We ran LC-ωPBE-D3(BJ)/SMD//B3LYP-D4 on ethylenediamine-promoted hydrolytic cleavage of the Si–N bond of Si(NH₂)₃-NHSiH₃ (a cluster representing silicon nitride) in water (3 additional explicit H₂O, etchant at 1 mol L⁻¹, alternative pathway (associative) rather than the lowest found) (remark: this method missed its lab check; ωB97M-V's Si-N barriers are far below those from measured etch rates) and found that its ΔG‡ at 25 °C (maximum rise in G from the reactants or any prior minimum) is 60.3 kJ mol⁻¹.

When Si–Ge bond oxidation by peracetic acid in water (SiH(GeH₃)(OH)–GeH₃ cluster model of SiGe) (stepwise oxidation mechanism, 3 additional explicit waters, etchant concentration 1 mol/L) is calculated with ωB97M-V/SMD//B3LYP-D4 (remark: this method missed its lab check; ωB97M-V's barriers for Ge and SiGe are far above those from measured etch rates), the ΔG‡ at 25 °C (maximum rise in G from the reactants or any prior minimum) is 77.6 kJ mol⁻¹, the log10 of the reaction rate per bond in 1/s from the Eyring equation at 25 °C with 1 M etchant is -0.8 and the log10 of the bimolecular Eyring rate constant per bond (L mol⁻¹ s⁻¹, 25 °C, dilute limit) is -0.8.

We ran LC-ωPBE-D3(BJ)/SMD//B3LYP-D4 on the aqueous cleavage of the As-O bond of As(OH)2-OAs(OH)2 (a cluster model of the native oxide of a III-V compound of As) by HF (+3 explicit H2O, 1 M etchant, associative route, 2nd alternative to the lowest route found) (remark: this method missed its lab check) and found that its ΔG‡ at 25 °C (maximum rise in G from the reactants or any prior minimum) is 83.2 kJ mol⁻¹.

We ran ωB97M-V/SMD//B3LYP-D4 on the wet-etch step in which aqueous F⁻ breaks the Si-Ge bond of the SiGe cluster model SiF₃-GeH₃ (3 additional explicit H₂O, etchant at 1 mol L⁻¹, alternative pathway (associative) rather than the lowest found) (remark: this method missed its lab check; rough, as a constrained structure stands in for a saddle; ωB97M-V's barriers for Ge and SiGe are far above those from measured etch rates) and found that its ΔG‡ at 25 °C (maximum rise in G from the reactants or any prior minimum) is 58.4 kJ mol⁻¹.

When the aqueous cleavage of the Si-Si bond of SiH2(OH)-SiH2PH2 (a cluster model of phosphorus-doped silicon) by water (3 further explicit waters, in pure water, direct path with no adduct) is calculated with ωB97M-V/C-PCM//B3LYP-D4 (remark: this method missed its lab check), the ΔG‡ at 25 °C (maximum rise in G from the reactants or any prior minimum) is 112.0 kJ mol⁻¹ and the per-bond log10 TST rate (rate in s⁻¹) in water alone at T = 25 °C is -6.8.

When the aqueous scission of the tungsten–oxygen bond in WO₂(OH)-OWO₂OH (a molecular model for WO₃) by HF in the presence of H₃O⁺ (3 additional explicit water molecules, 1 M preassociated etchant, incoming ligand binds to the metal first) is calculated with LC-ωPBE-D3(BJ)/SMD//B3LYP-D4 (remark: this method missed its lab check; the metal has fewer neighbors than in many solids, so may react far more easily than its film; the metal may hold too few waters; ωB97M-V's barriers on metals are below measured ones; forms with a further bridge, which can be much lower, were left out), the ΔG‡ at 25 °C (maximum rise in G from the reactants or any prior minimum) is 50.3 kJ mol⁻¹ and the log10 of the Eyring rate constant per bond (s⁻¹) at 25 °C and 1 M preassociated etchant is 4.0.

When Si(NH₂)₃–NHCH₃ + H2O (aqueous Si–N cleavage, SiCN cluster model) (3 additional explicit water molecules, pure water, associative mechanism) is calculated with DLPNO-CCSD(T)/CBS//B3LYP-D4 plus ωB97M-V/SMD solvation (remark: this method missed its lab check; ωB97M-V's Si-N barriers are far below those from measured etch rates), the ΔG‡ at 25 °C (maximum rise in G from the reactants or any prior minimum) is 70.5 kJ mol⁻¹ and the per-bond log10 TST rate (rate in s⁻¹) in water alone at T = 25 °C is 0.4.

We ran ωB97M-V/SMD//B3LYP-D4 on the reaction of the H₂PO₄⁻ anion with WO₂(OH)–OWO₂OH (model compound for WO₃) that cleaves the W–O linkage in water (extra explicit waters: 3, etchant: 1 M, path: new group binds to the metal first) (remark: this method missed its lab check; the metal has fewer neighbors than in many solids, so may react far more easily than its film; the metal may hold too few waters; ωB97M-V's barriers on metals are below measured ones; forms with a further bridge, which can be much lower, were left out) and found that its ΔG‡ at 25 °C (maximum rise in G from the reactants or any prior minimum) is 42.3 kJ mol⁻¹ and its log10 of the reaction rate per bond in 1/s from the Eyring equation at 25 °C with 1 M etchant is 5.4.

We ran LC-ωPBE-D3(BJ)/SMD//B3LYP-D4 on the aqueous cleavage of the Si-N bond of SiF2-NH in the ring SiF2NH(SiH2NH)2 (a cluster model of silicon nitride) by F⁻ (3 additional explicit H₂O, etchant at 1 mol L⁻¹, alternative pathway (associative) rather than the lowest found) (remark: this method missed its lab check; ωB97M-V's Si-N barriers are far below those from measured etch rates) and found that its ΔG‡ at 25 °C (maximum rise in G from the reactants or any prior minimum) is 76.5 kJ mol⁻¹.

When H₃O⁺-mediated Si–N bond hydrolysis in Si(OH)₃–NHSi(CH₃)₃ (SiCN cluster model) in aqueous solution (3 extra explicit H2O, [etchant] = 1 M, associative pathway) is calculated with ωB97M-V/SMD//B3LYP-D4 (remark: this method missed its lab check; ωB97M-V's Si-N barriers are far below those from measured etch rates), the ΔG‡ at 25 °C (maximum rise in G from the reactants or any prior minimum) is 40.4 kJ mol⁻¹, the log10 of the reaction rate per bond in 1/s from the Eyring equation at 25 °C with 1 M etchant is 5.7 and the log10 of the bimolecular Eyring rate constant per bond (L mol⁻¹ s⁻¹, 25 °C, dilute limit) is 5.7.

When the aqueous cleavage of the Si-N bond of Si(OH)3-NH2 (a cluster model of silicon nitride) by HF (3 further explicit waters, etchant at 1 mol/L, associative path) is calculated with ωB97M-V/C-PCM//B3LYP-D4 (remark: this method missed its lab check; ωB97M-V's Si-N barriers are far below those from measured etch rates), the ΔG‡ at 25 °C (maximum rise in G from the reactants or any prior minimum) is 18.5 kJ mol⁻¹ and the log10 of the reaction rate per bond in 1/s from the Eyring equation at 25 °C with 1 M etchant is 9.5.

We ran LC-ωPBE-D3(BJ)/SMD//B3LYP-D4 on the attack of F⁻(aq) that cleaves the Al–O linkage in Al(OH)₂(H₂O)–OSi(OH)₃ (a molecular model of aluminum silicate) (extra explicit waters: 3, etchant: 1 M, path: new group binds to the metal first) (remark: this method missed its lab check; the metal has fewer neighbors than in many solids, so may react far more easily than its film; the metal may hold too few waters; ωB97M-V's barriers on metals are below measured ones; forms with a further bridge, which can be much lower, were left out) and found that its ΔG‡ at 25 °C (maximum rise in G from the reactants or any prior minimum) is 63.9 kJ mol⁻¹ and its log10 of the reaction rate per bond in 1/s from the Eyring equation at 25 °C with 1 M etchant is 1.6.

We ran ωB97M-V/SMD//B3LYP-D4 on the cleavage of the Si–H bond in the silicon cluster model SiH(SiH₃)₂–H by NH₃ in aqueous solution (direct mechanism with no adduct intermediate, 3 additional explicit waters, etchant concentration 1 mol/L) (remark: this method missed its lab check; rough, as its top isn't a saddle) and found that its ΔG‡ at 25 °C (maximum rise in G from the reactants or any prior minimum) is 163.2 kJ mol⁻¹, its log10 of the reaction rate per bond in 1/s from the Eyring equation at 25 °C with 1 M etchant is -15.8 and its log10 of the bimolecular Eyring rate constant per bond (L mol⁻¹ s⁻¹, 25 °C, dilute limit) is -15.8.

When the aqueous Si(OH)₃-CH₂CH₂SiH₃ + HF reaction (Si-C cleavage, SiC or SiCO cluster model) (3 further explicit waters, etchant at 1 mol/L, a second alternative to the lowest path found, dissociative path) is calculated with ωB97M-V/C-PCM//B3LYP-D4 (remark: this method missed its lab check), the ΔG‡ at 25 °C (maximum rise in G from the reactants or any prior minimum) is 183.3 kJ mol⁻¹.

We ran PBE0-D3(BJ)/SMD//B3LYP-D4 on the Si-F cleavage reaction between the OH⁻ anion and halogen-etched silicon in aqueous media (cluster model: SiH(SiH₃)₂-F) (3 extra explicit H2O, [etchant] = 1 M, associative pathway) (remark: this method missed its lab check; rough, as its top isn't a saddle) and found that its ΔG‡ at 25 °C (maximum rise in G from the reactants or any prior minimum) is 38.0 kJ mol⁻¹ and its log10 of the reaction rate per bond in 1/s from the Eyring equation at 25 °C with 1 M etchant is 6.1.

We ran PBE0-D3(BJ)/SMD//B3LYP-D4 on the ethylenediamine-assisted reaction SiF₃-OSiH₃ + H2O (aq, Si-O cleavage, SiO₂ cluster model) (+3 explicit H2O, 1 M etchant, associative route, 2nd alternative to the lowest route found) (remark: this method missed its lab check; rough, as a constrained structure stands in for a saddle) and found that its ΔG‡ at 25 °C (maximum rise in G from the reactants or any prior minimum) is 49.8 kJ mol⁻¹.

We ran PBE0-D3(BJ)/SMD//B3LYP-D4 on the aqueous cleavage of the Si-H bond of Si(GeH3)2F-H (a cluster model of SiGe) by HF2⁻ (3 further explicit waters, etchant at 1 mol/L, an alternative to the lowest path found, associative path) (remark: this method missed its lab check; rough, as a constrained structure stands in for a saddle) and found that its ΔG‡ at 25 °C (maximum rise in G from the reactants or any prior minimum) is 62.5 kJ mol⁻¹.

When the aqueous oxidation of the Ge-H bond of GeH(GeH3)2-H (a cluster model of germanium) by H2O2 (no further explicit waters, etchant at 1 mol/L, one-step oxidation) is calculated with LC-ωPBE-D3(BJ)/SMD//B3LYP-D4 (remark: this method missed its lab check; a closed shell was kept, though an open one is lower; B3LYP-D4 and ωB97M-V disagree, so the saddle may be misplaced; ωB97M-V's barriers for Ge and SiGe are far above those from measured etch rates), the ΔG‡ at 25 °C (maximum rise in G from the reactants or any prior minimum) is 186.7 kJ mol⁻¹ and the log10 of the reaction rate per bond in 1/s from the Eyring equation at 25 °C with 1 M etchant is -19.9.

When the reaction of the OH⁻ anion with SiF₃–OSi(OH)F₂ (model compound for SiO₂) that cleaves the Si–O linkage in water (3 additional explicit H₂O, etchant at 1 mol L⁻¹, alternative pathway (associative) rather than the lowest found) is calculated with LC-ωPBE-D3(BJ)/SMD//B3LYP-D4 (remark: this method missed its lab check; rough, as a constrained structure stands in for a saddle), the ΔG‡ at 25 °C (maximum rise in G from the reactants or any prior minimum) is 68.1 kJ mol⁻¹.

We ran r²SCAN-D4/SMD//B3LYP-D4 on the aqueous cleavage of the Si-C bond of Si(OH)3-CH2NH2 (a cluster model of a low-k film, as made or after a plasma) by acid hydrolysis with H3O⁺ (3 additional explicit H₂O, etchant at 1 mol L⁻¹, alternative pathway (associative) rather than the lowest found) (remark: this method missed its lab check) and found that its ΔG‡ at 25 °C (maximum rise in G from the reactants or any prior minimum) is 154.9 kJ mol⁻¹.

When the aqueous reaction Si(OH)₃-NHSiF₃ + HF + H₃O⁺ (Si–N cleavage, silicon nitride cluster model) (1 M pre-complexed etchant, +3 explicit H2O, associative route, alternative to the lowest route found) is calculated with ωB97M-V/SMD//B3LYP-D4 (remark: this method missed its lab check; ωB97M-V's Si-N barriers are far below those from measured etch rates), the ΔG‡ at 25 °C (maximum rise in G from the reactants or any prior minimum) is 58.2 kJ mol⁻¹.

When the aqueous cleavage of the Si-N bond of Si(SiH3)(NH2)2-NHSiH3 (a cluster model of silicon-rich nitride) by HF with H3O⁺ (3 additional explicit water molecules, 1 M preassociated etchant, associative pathway) is calculated with LC-ωPBE-D3(BJ)/SMD//B3LYP-D4 (remark: this method missed its lab check; probably overstates the barrier, as another protonated group would leave first; ωB97M-V's Si-N barriers are far below those from measured etch rates), the ΔG‡ at 25 °C (maximum rise in G from the reactants or any prior minimum) is 30.6 kJ mol⁻¹ and the log10 of the Eyring rate constant per bond (s⁻¹) at 25 °C and 1 M preassociated etchant is 7.4.

When the oxidative attack of H₂O₂ on the Ge–Si bond of the GeH₂(SiH₃)–SiH₃ cluster model of SiGe in water (3 additional H2O treated explicitly, etchant at 1 mol dm⁻³, oxidation in one elementary step as an alternative to the lowest route found) is calculated with PBE0-D3(BJ)/SMD//B3LYP-D4 (remark: this method missed its lab check; ωB97M-V's barriers for Ge and SiGe are far above those from measured etch rates), the ΔG‡ at 25 °C (maximum rise in G from the reactants or any prior minimum) is 121.2 kJ mol⁻¹.

When the Ga(OH)₂(H₂O)-AsH₂ + HO₂⁻ reaction in aqueous solution (Ga–As bond oxidation, GaAs cluster model) (stepwise oxidation mechanism, 3 additional explicit waters, etchant concentration 1 mol/L) is calculated with ωB97M-V/C-PCM//B3LYP-D4 (remark: this method missed its lab check; leaves out a competing branch in which the oxidant splits; B3LYP-D4 and ωB97M-V disagree, so the saddle may be misplaced; probably too high, as this functional overestimates saddles with a long O-O bond; the metal has fewer neighbors than in many solids, so may react far more easily than its film; the metal may hold too few waters; ωB97M-V's barriers on metals are below measured ones), the ΔG‡ at 25 °C (maximum rise in G from the reactants or any prior minimum) is 108.6 kJ mol⁻¹ and the log10 of the reaction rate per bond in 1/s from the Eyring equation at 25 °C with 1 M etchant is -6.2.

When the splitting of the Si–N linkage of Si(NHSiH₃)(OSiH₃)(OH)-NHSiH₃ (a molecular model of silicon oxynitride) by a molecule of H₃PO₄ in aqueous media (3 additional explicit H₂O, etchant at 1 mol L⁻¹, alternative pathway (associative) rather than the lowest found) is calculated with r²SCAN-D4/SMD//B3LYP-D4 (remark: this method missed its lab check; ωB97M-V's Si-N barriers are far below those from measured etch rates), the ΔG‡ at 25 °C (maximum rise in G from the reactants or any prior minimum) is 47.7 kJ mol⁻¹.

We ran ωB97M-V/C-PCM//B3LYP-D4 on the Si–N bond-breaking reaction between H₂F₃⁻ and a cluster mimicking silicon nitride (Si(OH)₃-N(SiH₃)₂) under aqueous conditions (3 extra explicit H2O, [etchant] = 1 M, associative pathway) (remark: this method missed its lab check; ωB97M-V's Si-N barriers are far below those from measured etch rates) and found that its ΔG‡ at 25 °C (maximum rise in G from the reactants or any prior minimum) is 62.0 kJ mol⁻¹ and its log10 of the reaction rate per bond in 1/s from the Eyring equation at 25 °C with 1 M etchant is 1.9.

When HF/AcOH-induced Si–O scission in SiF₃-OSi(OH)₃ (a cluster mimicking SiO₂) in aqueous medium (3 additional explicit water molecules, 1 M preassociated etchant, associative pathway) is calculated with ωB97M-V/C-PCM//B3LYP-D4 (remark: this method missed its lab check), the ΔG‡ at 25 °C (maximum rise in G from the reactants or any prior minimum) is 33.6 kJ mol⁻¹ and the log10 of the Eyring rate constant per bond (s⁻¹) at 25 °C and 1 M preassociated etchant is 6.9.

When Si–O bond cleavage by aqueous HF₂⁻ in the low-k organosilicate cluster model Si(CH₃)₃-OSiH₃ (3 extra explicit H2O, [etchant] = 1 M, associative pathway) is calculated with ωB97M-V/C-PCM//B3LYP-D4 (remark: this method missed its lab check), the ΔG‡ at 25 °C (maximum rise in G from the reactants or any prior minimum) is 92.9 kJ mol⁻¹ and the log10 of the reaction rate per bond in 1/s from the Eyring equation at 25 °C with 1 M etchant is -3.5.

We ran LC-ωPBE-D3(BJ)/SMD//B3LYP-D4 on the aqueous cleavage of the Si-O bond of Si(OH)-O at a bridgehead of the cage Si(OSiH2O)3SiH (a cluster model of SiO2) by OH⁻ (3 further explicit waters, etchant at 1 mol/L, associative path) (remark: this method missed its lab check) and found that its ΔG‡ at 25 °C (maximum rise in G from the reactants or any prior minimum) is 63.2 kJ mol⁻¹ and its log10 of the reaction rate per bond in 1/s from the Eyring equation at 25 °C with 1 M etchant is 1.7.

When the Si–N bond-breaking reaction between H₂PO₄⁻ and a cluster mimicking silicon nitride (SiF₃-NHSiH₃) under aqueous conditions (3 extra explicit H2O, [etchant] = 1 M, associative pathway) is calculated with LC-ωPBE-D3(BJ)/SMD//B3LYP-D4 (remark: this method missed its lab check; ωB97M-V's Si-N barriers are far below those from measured etch rates), the ΔG‡ at 25 °C (maximum rise in G from the reactants or any prior minimum) is 41.4 kJ mol⁻¹ and the log10 of the reaction rate per bond in 1/s from the Eyring equation at 25 °C with 1 M etchant is 5.5.

When the aqueous cleavage of the Ge-O bond of Ge(OH)2F-OSiH3 (a cluster model of SiGe's oxide) by H2O2 (keeping its O-O bond) (3 further explicit waters, etchant at 1 mol/L, associative path) is calculated with PBE0-D3(BJ)/SMD//B3LYP-D4 (remark: this method missed its lab check), the ΔG‡ at 25 °C (maximum rise in G from the reactants or any prior minimum) is 49.5 kJ mol⁻¹ and the log10 of the reaction rate per bond in 1/s from the Eyring equation at 25 °C with 1 M etchant is 4.1.

We ran PBE0-D3(BJ)/SMD//B3LYP-D4 on Ge-Ge scission by H2O(l) (Ge model cluster: Ge(GeH₃)₃-GeH₃) (in pure water, 3 extra waters treated explicitly, direct reaction without adduct formation, not the most favorable pathway found) (remark: this method missed its lab check; ωB97M-V's barriers for Ge and SiGe are far above those from measured etch rates) and found that its ΔG‡ at 25 °C (maximum rise in G from the reactants or any prior minimum) is 191.4 kJ mol⁻¹.